First-principles data

HSE06 predicts that a neutral Se interstitial in Nb3MoS7Se (space group R3m) (36-atom cell) has a density of states within about 0.4 eV of the Fermi level of 0.457 states/eV per atom. PBEsol gives a (100)-oriented surface of In2Ga3P4As (space group Imm2) (8.0 Å film) an ionization potential of 5.12 eV.